Computed values

DFT-r2SCAN run on CdTe [F-43m, cubic], in tension along [221], other stresses relaxed finished: tensile Cauchy stress σ at a strain of 1% = 0.45 GPa, tensile Cauchy stress σ at a strain of 2.5% = 1.11 GPa, tensile Cauchy stress σ at a strain of 5% = 2.19 GPa, tensile Cauchy stress σ at a strain of 7.5% = 3.18 GPa, tensile Cauchy stress σ at a strain of 10% = 4.04 GPa, tensile Cauchy stress σ at a strain of 12.5% = 4.74 GPa
DFT-PBEsol run on Mo [Im-3m, cubic], ordered alloy with Al substituting for 1 of 16 Mo atoms, neutral Mo15Al cell of symmetry Pm-3m, in tension along [100], other stresses relaxed finished: tensile Cauchy stress σ at a strain of 1% = 3.39 GPa, tensile Cauchy stress σ at a strain of 2.5% = 8.12 GPa, tensile Cauchy stress σ at a strain of 5% = 15.1 GPa, tensile Cauchy stress σ at a strain of 7.5% = 20.6 GPa, tensile Cauchy stress σ at a strain of 10% = 24.5 GPa, tensile Cauchy stress σ at a strain of 12.5% = 26.0 GPa
RPBE run on InP [F-43m, cubic], ordered alloy with Sn substituting for 1 of 8 In atoms, neutral In7SnP8 cell of symmetry F-43m, in tension along [111], other stresses relaxed finished: tensile Cauchy stress σ at a strain of 15% = 8.39 GPa, tensile Cauchy stress σ at a strain of 16% = 8.41 GPa, tensile Cauchy stress σ at a strain of 17.5% = 8.32 GPa, tensile Cauchy stress σ at a strain of 20% = 7.27 GPa
DFT-r2SCAN run on Ni3Al [Pm-3m, cubic], L12 structure, in tension along [110], other stresses relaxed finished: tensile Cauchy stress σ at a strain of 8.4% = 12.1 GPa, tensile Cauchy stress σ at a strain of 10% = 11.8 GPa
DFT-r2SCAN run on HfB2 [P6/mmm, hexagonal], AlB2-type structure, in tension along [10-10], other stresses relaxed finished: tensile Cauchy stress σ at a strain of 12.5% = 35.2 GPa, tensile Cauchy stress σ at a strain of 13.8% = 34.6 GPa, tensile Cauchy stress σ at a strain of 15% = 33.6 GPa
RPBE run on TiN [Fm-3m], ordered alloy with S on 1 of 8 N sites, neutral Ti8N7S cell of symmetry Fm-3m, in tension along [100], other stresses relaxed finished: tensile Cauchy stress σ at a strain of 15% = 24.4 GPa, tensile Cauchy stress σ at a strain of 17.5% = 24.2 GPa, tensile Cauchy stress σ at a strain of 20% = 23.6 GPa
RPBE run on Mo3Si [Pm-3n, cubic], Cr3Si-type structure, in tension along [111], other stresses relaxed finished: tensile Cauchy stress σ at a strain of 15% = 27.0 GPa, tensile Cauchy stress σ at a strain of 17.5% = 28.3 GPa, tensile Cauchy stress σ at a strain of 20% = 28.5 GPa, tensile Cauchy stress σ at a strain of 22.5% = 27.8 GPa
DFT-PBEsol run on NiSi [Pnma], MnP-type structure, axes b < a < c, in uniaxial strain normal to (001), lateral lattice held (remark: the structure may change to another form before the highest stress; not well converged with the k-mesh, so an early peak may not be real; past the first instability in r2SCAN) finished: tensile Cauchy stress σ at a strain of 33% = 31.2 GPa, tensile Cauchy stress σ at a strain of 34.3% = 32.1 GPa, tensile Cauchy stress σ at a strain of 36% = 31.1 GPa, tensile Cauchy stress σ at a strain of 36.8% = 30.2 GPa, tensile Cauchy stress σ at a strain of 37.5% = 15.4 GPa, tensile Cauchy stress σ at a strain of 39% = 16.4 GPa
DFT-PBEsol run on NbAl3 [I4/mmm, tetragonal], D022 structure, in tension along [100], other stresses relaxed (remark: past the first instability in r2SCAN) finished: tensile Cauchy stress σ at a strain of 15% = 21.7 GPa, tensile Cauchy stress σ at a strain of 15.6% = 21.3 GPa, tensile Cauchy stress σ at a strain of 16.2% = 20.3 GPa, tensile Cauchy stress σ at a strain of 17.5% = 2.50 GPa
DFT-r2SCAN run on Ge [P63/mmc, hexagonal], hexagonal-diamond structure, in tension along [10-10], other stresses relaxed finished: tensile Cauchy stress σ at a strain of 15% = 13.6 GPa, tensile Cauchy stress σ at a strain of 17.5% = 14.4 GPa, tensile Cauchy stress σ at a strain of 20% = 14.6 GPa, tensile Cauchy stress σ at a strain of 22.5% = 14.6 GPa, tensile Cauchy stress σ at a strain of 25% = 14.2 GPa
DFT-r2SCAN run on SiC [F-43m, cubic], under a constant hydrostatic pressure of 8 GPa, in tension along [100], other stresses relaxed, stress and strain counted from the hydrostatic state finished: tensile Cauchy stress σ at a strain of 15% = 60.6 GPa, tensile Cauchy stress σ at a strain of 17.5% = 70.3 GPa, tensile Cauchy stress σ at a strain of 20% = 79.3 GPa, tensile Cauchy stress σ at a strain of 22.5% = 87.8 GPa, tensile Cauchy stress σ at a strain of 25% = 95.2 GPa, tensile Cauchy stress σ at a strain of 27.5% = 101.7 GPa
RPBE run on Si3N4 [P31c, trigonal], α-Si3N4-type structure, in tension along [2-1-10], other stresses relaxed finished: tensile Cauchy stress σ at a strain of 1% = 3.31 GPa, tensile Cauchy stress σ at a strain of 2.5% = 8.22 GPa, tensile Cauchy stress σ at a strain of 5% = 16.1 GPa, tensile Cauchy stress σ at a strain of 7.5% = 23.6 GPa, tensile Cauchy stress σ at a strain of 10% = 30.5 GPa, tensile Cauchy stress σ at a strain of 12.5% = 36.6 GPa
RPBE run on MgAl2O4 [Fd-3m], spinel structure, in tension along [110], other stresses relaxed (remark: past the first instability in r2SCAN) finished: tensile Cauchy stress σ at a strain of 32.5% = 26.2 GPa, tensile Cauchy stress σ at a strain of 35% = 26.2 GPa, tensile Cauchy stress σ at a strain of 37.5% = 25.9 GPa, tensile Cauchy stress σ at a strain of 40% = 25.4 GPa
RPBE run on CuAl2 [I4/mcm, tetragonal], C16 structure, in tension along [001], other stresses relaxed finished: tensile Cauchy stress σ at a strain of 11.2% = 7.42 GPa, tensile Cauchy stress σ at a strain of 11.9% = 7.33 GPa, tensile Cauchy stress σ at a strain of 12.5% = 7.03 GPa
DFT-PBEsol run on AlN [P63mc], ordered alloy with C on 1 of 8 Al sites, wurtzite structure, neutral Al7CN8 cell of symmetry Cm, in tension along [0001], other stresses relaxed (remark: the cell distorts with no load, and only one orientation of that was followed) finished: tensile Cauchy stress σ at a strain of 11.2% = 28.8 GPa, tensile Cauchy stress σ at a strain of 11.8% = 28.6 GPa, tensile Cauchy stress σ at a strain of 12.5% = 27.2 GPa, tensile Cauchy stress σ at a strain of 15% = 20.6 GPa
DFT-r2SCAN run on NiAl [Pm-3m, cubic], under a constant hydrostatic tension of 2 GPa, in tension along [100], other stresses relaxed, stress and strain counted from the hydrostatic state (remark: past the first instability in r2SCAN) finished: tensile Cauchy stress σ at a strain of 40% = 31.8 GPa, tensile Cauchy stress σ at a strain of 42.5% = 34.3 GPa, tensile Cauchy stress σ at a strain of 45% = 36.4 GPa, tensile Cauchy stress σ at a strain of 47.5% = 38.3 GPa, tensile Cauchy stress σ at a strain of 50% = 39.8 GPa, tensile Cauchy stress σ at a strain of 52.5% = 40.9 GPa